First-principles data

| Compound | Case | Theory | Remark | Reaction energy with each species adsorbed separately [eV] |
|---|---|---|---|---|
| surface reaction N₂H₄(ads) → 2 NH₂(ads) on Ru(0001) with 1.3 preadsorbed Cp ligands per nm² | 1.59 nm² surface supercell | rev-vdW-DF2 | not checked against measurements | -1.85 |